Calculated properties

We ran LDA on a B atom occupying a N lattice site (next to 3 Hf and 3 Ti) in Hf2Ti3CN4 (R-3m) (25% B doping) and found that its DOS near E_F (about ±0.4 eV) is 0.365 states/eV per atom.